compound & symmetry & functional & net moment [μB per atom] \\
\hline
TbNi2B2C & I4/mmm & HSE12 & 1.1 \\
SrMn2Ge2 & No. 69 & HSE03 & 1.6 \\